Simulation summary

| compound | space group | case | theory | remark | result |
|---|---|---|---|---|---|
| amorphous ternary oxide containing indium and zinc in a mole ratio of 1 to 1 | - | Zn atom (with a share of the trapped electrons; neighbours O at 1.98 and 1.98 Å; H at 1.67 Å; nearest metal In at 2.57 Å; 1.53 Å from the defect) at an O vacancy with one H 2.0 Å away (charge -1; as H on metal; the missing O was bonded to 3 In and 1 Zn; the metals nearest to the vacant site are Zn at 1.5 Å, In at 2.0 Å, In at 2.3 Å, In at 2.8 Å and In at 3.0 Å) | HSE06 on r2SCAN geometries | such values missed their lab check; a learned potential made the glass; it may ionize in a larger cell; metals trap two of the electrons, and in HSE06 such forms are almost never as stable as charge +1 | ⁶⁷Zn C_Q -9.5 MHz; electric-field-gradient (EFG) asymmetry η 0.37 |
| hydroxylated (111)-oriented slab of bixbyite Y$_2$O$_3$ with 3.1 bridged OH groups per nm² | - | surface Y atom (bonded to 6 O, and to Cl of the adsorbate; 1.5 Å below the adsorbate-free surface's top heavy atom; one of 4 alike) beside reacted HfCl4 (split into Cl3Hf (on O and Y) and Cl (on Y)), coverage 0.52 per nm² | r2SCAN ΔSCF on r2SCAN+rVV10 geometries | its lab check passed, but had no case like this; other products may be lower; less sure for a transition metal in a compound | yttrium 3d5/2 core-electron binding energy shift (ΔCEBE) from the same level in the substrate 0.44 eV; ΔBE_initial(Y 3d5/2) vs. substrate peak 0.44 eV; Y 3d5/2 core-level shift from the substrate line (final-state part only) 0.00 eV |
| Ge(100)-(2×1), with one H on each dimer atom | - | surface Ge atom (bonded to 3 O of the adsorbate; 2.4 Å above the adsorbate-free surface's top heavy atom) beside reacted RuO4 (split into GeHO3Ru (with GeH from the slab, on Ge) and O (on Ge)), coverage 0.78 per nm² | HSE06 ΔSCF on r2SCAN+rVV10 geometries | its lab check passed, but had no case like this; a 3p hole stands in for the 3d one; other products may be lower | E$_B$(Ge 3d5/2) (adsorbate-free surface E$_{vac}$ = 0, calibrated to one experimental line) 34.66 eV; germanium 3d5/2 core-electron binding energy shift (ΔCEBE) from the same level in the substrate 0.95 eV |
| tetragonal SrTiO3 | I4/mcm | Pd on Ti's site, net spin 0 μB at charge 0 and 1 μB at charge -1 | DD-r2SCAN | depends on the cell's size; may include a distortion of the host itself | (0/-) CTL above the VBM 2.41 eV; (0/-) CTL below the CBM 1.34 eV |
| H-terminated 4H-SiC(000-1) (one H per top C) with 12.2 H per nm² replaced by F | - | reaction H(surface) + 1/2 F2(g) → F(surface) + 1/2 H2(g), 0.98 nm² cell | r2SCAN+rVV10 | this method missed its lab check on metals; a rebuilt layer, which a real surface needn't reach; on the hexagonally stacked one of this polytype's two terraces | coverage-averaged reaction energy, 0 → this coverage -2.90 eV |
| H$_2$O* → OH* + H* on acac-precovered Rh(111) (1.9 acac/nm²) | - | 1.57 nm² cell, acac: acetylacetonate | rev-vdW-DF2 | this method missed its lab check on clean surfaces' barriers; any barrier to entering the layer is left out | apparent activation energy relative to the gas-phase reactant 0.21 eV |
| amorphous ternary oxide containing indium and gallium in a mole ratio of 3 to 1 | - | O atom (bonded to 4 In; 3.23 Å from the defect) at an O vacancy with one H 3.2 Å away (charge -1; as H on metal; the missing O was bonded to 4 In; the metals nearest to the vacant site are In at 1.8 Å, In at 1.8 Å, In at 2.4 Å, In at 3.8 Å and In at 3.8 Å) | r²SCAN | such values missed their lab check; a learned potential made the glass; metals trap two of the electrons, and in HSE06 such forms are almost never as stable as charge +1; the sign means little, as η is near 1 | oxygen-17 quadrupolar coupling C_Q -2.21 MHz; electric-field-gradient (EFG) asymmetry η 0.95 |
| cubic Ni$_3$Al (trinickel aluminide) | Pm-3m, No. 221 | iodine interstitial ($\mathrm{I_{i}}$), another low site, I takes a site of Al and pushes that atom out, I next to 12 Ni, one Al atom moved from its own site to a site of Ni, host Ni displaced off the lattice sites, 0.04 Å from the nearest ideal Al site | r²SCAN | run without spin, though r2SCAN would give the crystal moments | q$_{Bader}$(I) 0.03 e; Bader atomic volume of iodine 17.0 Å^3 |
| tetragonal NbAl$_3$ (niobium trialuminide) | I4/mmm, No. 139 | boron trapped by the aluminum vacancy, the lowest of the inequivalent Al sites, B next to 4 Nb and 8 Al | r²SCAN | - | minimum B-Nb distance 2.59 Å; minimum B-Al distance 2.86 Å; off-center displacement of B from the vacancy at the nearest ideal Al site 0.00 Å |
| NH2 adsorbed on diamond(111), with one H on each top C atom | - | coverage 1.14 per nm², intact | r2SCAN+rVV10 | at best metastable, as a reacted form is lower in r2SCAN+rVV10 | deformation energy of the substrate 0.00 eV; adsorbate deformation energy 0.00 eV; interaction energy between the distorted adsorbate and distorted surface -0.19 eV; change in nonlocal dispersion energy on adsorption -0.09 eV; ΔE$_{ZPE}$ on adsorption 0.05 eV; highest-frequency harmonic mode of the adsorbate 3444 cm-1 |
| a 4-atom Fe cluster on monolayer h-BN | - | unreacted with the surface | rev-vdW-DF2 | the same calculation in r2SCAN+rVV10 missed its lab check; the flat form isn't level | energy of the heaped or upright form relative to the flat-lying form -0.13 eV |
| cubic RuAl (ruthenium aluminide) | Pm-3m, No. 221 | cadmium diffusion via vacancies, on Al's site, paired with a vacancy of Al, rich limits set by the pure elements or spontaneous vacancies, ignoring other compounds | r²SCAN | this method missed its lab check; a structure wasn't relaxed in its final electronic state; an upper bound; the vacancy wasn't relaxed in its final electronic state; diffusion in real samples may be far faster | E$_a$ for diffusion, equilibrium c$_v$, Ru-rich 5.47 eV; E$_a$ for diffusion, equilibrium c$_v$, Al-rich 6.90 eV |
| c-silicon | - | manganese interstitial adjacent to a substitutional boron dopant ($\mathrm{Mn_{i}}$–$\mathrm{B_{Si}}$), net spin 5 μB at charge +1 and 4 μB at charge 0 | DD-r2SCAN | such values missed their lab check | luminescence band width at 0 K for capture of an electron by the defect with charge +1 0.09 eV; FWHM at 0 K of the luminescence from hole capture by a centre of charge 0 0.11 eV |
| wurtzite gallium(III) nitride | P6$_3$mc, No. 186 | beryllium interstitial adjacent to manganese substituting for gallium ($\mathrm{Be_{i}}$–$\mathrm{Mn_{Ga}}$), charge +1, spin 5/2, about Cs symmetry, nucleus: Mn with 4 N at 1.97 to 2.18 Å and 1 Be at 2.28 Å, part of the defect and with the most spin | HSE06 | transition-metal guests' couplings missed their lab check; the orbital term is left out, and may be large | A$_{iso}$(⁵⁵Mn) -56.8 MHz; axial hyperfine constant b(⁵⁵Mn) (A∥ = A$_{iso}$ + 2b) -2.19 MHz |
| Sc/W-codoped ZrO$_2$ in the antipolar Pbca phase, 6.25 cation% Sc and 3.12 cation% W | - | stress-free, one quasi-random Zr29Sc2WO64 cell | r2SCAN+rVV10 | - | cell volume normalized per cation site 33.44 Å^3 |
| free-standing (101) slab of tetragonal (P42/nmc) Hf$_{0.5}$Zr$_{0.5}$O$_2$ with 6 cation layers | - | indexed on a 3.6 × 3.6 × 5.2 Å cell, Hf and Zr in alternate planes, 1×2 cell, bare, doped with 1 Si for Hf per 90 Å² cell, dopants in the second cation layer at the face with the lower vacuum level before doping | one-shot HSE06 on r2SCAN+rVV10 orbitals and geometries | the same calculation in r2SCAN+rVV10 missed its lab check | ΔE$_{seg}$ of Si from the film centre (favourable if < 0) -0.154 eV per Si |
| amorphous ternary oxide containing indium and gallium in a mole ratio of 1 to 5 | - | O atom (neighbours Ga at 1.89 Å (which has 4 O), Ga at 1.95 Å (5 O), Ga at 2.13 Å (5 O), In at 2.64 Å (6 O); 1.8 Å from the defect) at an O vacancy (charge +2; the missing O was bonded to 3 Ga; nearest metals Ga at 1.9 Å, Ga at 1.9 Å, Ga at 2.0 Å, Ga at 3.5 Å and Ga at 3.6 Å), 1 eV broadening, energy scale calibrated to ZnO's measured peak | LAK with a full core hole on r2SCAN geometries | such values missed their lab check; a learned potential made the glass | O K-edge absorption threshold (taken at a cross-section of 0.25 Mb) 532.39 eV; center of mass of the O K-edge XAS spectrum between 528 and 548 eV 538.28 eV; location of the 1st of 3 maxima in the O K-edge absorption cross-section 534.1 eV; energy of the 2nd of 3 peaks in the O K-edge XANES 538.8 eV; energy of the 3rd of 3 peaks in the O K-edge XAS spectrum 546.8 eV |
| interstitial Pd atom in amorphous hydrogenated silicon nitride, a-SiN:H, containing 20 at.% H | - | charge 0, mean over cells | PBEsol on r2SCAN geometries | not checked against measurements; the glass is a bond-switching model; the guest binds to a flaw of the glass in some cells | energy barrier to migrate 10 Å from the most stable site 1.53 eV |
| In-Ga-Zn oxide (amorphous, 1:4:1 metal atomic ratio) | - | Ga atom (with a share of the trapped electrons; neighbours O at 1.83, 1.90 and 1.91 Å; nearest metal In at 2.64 Å; 1.48 Å from the defect) at an O vacancy (charge 0; the missing O was bonded to 1 In, 1 Ga and 1 Zn; nearest metals Ga at 1.5 Å, In at 1.8 Å, Zn at 2.5 Å, Ga at 3.3 Å and Ga at 3.5 Å) | HSE06 ΔSCF on r2SCAN geometries | not checked against measurements; a learned potential made the glass | core-electron binding energy shift ΔCEBE of Ga 2p from the Ga mean in the defect-free film -0.78 eV |
| gas-phase insertion pathway from VOCl$_3$ + SiF$_2$ to VO(SiClF$_2$)Cl$_2$ | - | - | transition-state theory with Eckart tunneling on ωB97M-V//ωB97X-D3(BJ) | this method missed its lab check on rates; may be far slower at low pressure | log₁₀ reaction probability per collision (100 °C, high-pressure limit) -6.5; log₁₀ reaction probability per collision (200 °C, high-pressure limit) -6.1; log₁₀ reaction probability per collision (300 °C, high-pressure limit) -5.9; log₁₀ reaction probability per collision (400 °C, high-pressure limit) -5.7 |
| surface-hydroxylated alpha-Al$_2$O$_3$(0001) with bridged OH groups at an areal density of 15.3 nm⁻² | - | ordered monolayer of the silanetriol C11H24O3Si (O-H* + R-Si(OH)3 → O-Si(OH)2R* + H2O, R = undec-10-enyl), 3.41 molecules per nm², 2 per cell | rev-vdW-DF2 | this kind of calculation missed its lab check; such changes were mostly too negative; the silanes aren't cross-linked | work function change upon coating (vacuum level shift, no band bending) 1.85 eV |
| the aqueous cleavage of the Si-C bond of Si(OH)2F-CH3 (a cluster model of a low-k organosilicate) by water (helped by ethylenediamine) | - | 3 further explicit waters, etchant at 1 mol/L, associative path | ωB97M-V/C-PCM//B3LYP-D4 | this method missed its lab check | Gibbs free energy of activation ΔG‡ at 25 °C for the greatest climb from the reactants or any previously reached minimum 130.1 kJ mol⁻¹; log10 of the reaction rate per bond in 1/s from the Eyring equation at 25 °C with 1 M etchant -10.0 |
| 2H-WS$_2$ (P63/mmc) substitutionally doped with silicon to 7.7×10²⁰ cm⁻³ (2.08% of the sulfur sites) | - | bulk layered crystal, periodic array of neutral dopants, at the undoped r2SCAN+rVV10 lattice, no spin-orbit coupling | HSE06 on r2SCAN+rVV10 geometries | not checked against measurements; one dopant per cell can't show mixed charge states | number of free carriers per dopant atom in the host bands 0.00 |
| In-Ga-Zn oxide (amorphous, 3:2:1 metal atomic ratio) | - | In atom (bonded to 5 O; 3.96 Å from the defect) at an O vacancy (charge +2; the missing O was bonded to 1 In and 2 Ga; nearest metals Ga at 1.7 Å, In at 2.4 Å, Ga at 2.9 Å, Ga at 3.0 Å and In at 3.4 Å) | HSE06 on r2SCAN geometries | such values missed their lab check, which had only other elements; a learned potential made the glass; includes a lasting rearrangement of the glass | C_Q(¹¹⁵In) -197 MHz |